DFT results

r²SCAN+rVV10 gives a (111) slab of tetragonal PbTe3 in P4/mmm, tetragonal (2 Te termination above PbTe) an E_vac − EF of 4.3 eV.